Within rVV10, Pb-site Li in tetragonal PbO (I4/m, tetragonal) (substituted fraction x = 1/12) is found to have a substitution energy of -0.50 eV.
N-site H in orthorhombic Zr₃GaN (Cmcm, orthorhombic) (substituted fraction x = 1/6) was studied in LDA (remark: doubtful: it includes the strain energy of another functional's geometry), where its substitution energy equals 4.36 eV.